Computed values

tetragonal HfVGe [No. 129], point defect v_Hf^{0}, Hf-rich; r2SCAN; unrelaxed E_form: 4.24 eV; change in net magnetic moment: 0.0 Bohr magnetons